1. Ag2RbK3Sb2 (space group No. 6): DFT-PBEsol formation energy -0.37 eV per atom